Simulation summary

GGA-PBE gives RuCo2PdSi8 (space group No. 123) an average DOS within approximately ±0.4 eV of the Fermi level of 0.330 states/eV per atom.
GGA-PBEsol gives Zr4Al2CO (space group P-3m1) an average DOS within approximately ±0.4 eV of the Fermi level of 0.455 states/eV per atom.
r²SCAN gives In2AlN2As (space group Pm) (+1.6% biaxial strain in the (010) plane, other dimensions held) an average DOS within approximately ±0.4 eV of the Fermi level of 0.112 states/eV per atom.
LDA gives Ta2Mo2SeTe7 (space group No. 6) (+0.75% (001) biaxial strain) an average DOS within approximately ±0.4 eV of the Fermi level of 0.475 states/eV per atom.
GGA-PBEsol predicts that Re3CuZn4 (space group No. 229) has an average DOS within approximately ±0.4 eV of the Fermi level of 0.764 states/eV per atom.
GFN1-xTB (tight binding) gives Mo3ReS8 (space group No. 25) ((010) in-plane biaxial strain of -3%, no out-of-plane cell relaxation) (remark: doubtful: it relaxed to a cell whose proportions differ from the given one's by over 8%) an average DOS within approximately ±0.4 eV of the Fermi level of 0.252 states/eV per atom, a strain energy of 19.08 meV/atom and a mean in-plane stress σ∥ (positive = tensile) of -5.939 GPa.
GGA-PBE gives Pt2CdSe3 (space group No. 164) an average DOS within approximately ±0.4 eV of the Fermi level of 0.150 states/eV per atom.
LDA predicts that NbAl5 (space group No. 182) (remark: doubtful) has an average DOS within approximately ±0.4 eV of the Fermi level of 0.507 states/eV per atom.
GGA-PBEsol gives Pd2LiBi (space group No. 225) an average DOS within approximately ±0.4 eV of the Fermi level of 0.443 states/eV per atom.
revPBE gives indium metal (space group No. 139) (remark: doubtful: the k-mesh, or the interpolation on it, may be too coarse) an average DOS within approximately ±0.4 eV of the Fermi level of 0.523 states/eV per atom.
rVV10+SOC gives In2Al4N3Sb3 (space group No. 156) (at 6 GPa) an average DOS within approximately ±0.4 eV of the Fermi level of 0.278 states/eV per atom.
optB88-vdW gives Ta5CrC6 (space group No. 12) an average DOS within approximately ±0.4 eV of the Fermi level of 0.393 states/eV per atom, a spin polarisation of the electronic states near the Fermi level of 16.51 % and a largest atomic spin magnetic moment of 2.123 μ_B.